Computed values

| formula | space group | functional | atomic volume [Å3/atom] |
|---|---|---|---|
| PbCdSn2Se2S2 | C2/m | MS-PBEl | 25.8 |
| Hf6AlN | R-3 | r2SCAN | 19.0 |
| Ta3W5 | R32 | r2SCAN | 16.9 |
| NaPoSe2 | I41/amd | r2SCAN | 27.1 |
| Al2PBi | I-42d | B3PW91 | 25.6 |
| In5As2P2Sb | P1 | MACE-MPA-0 (machine-learned potential) | 29.4 |
| Cs2OsO2F4 | C2/m | r2SCAN | 18.8 |
| Cs2RbFeF6 | Fm-3m | r2SCAN | 19.6 |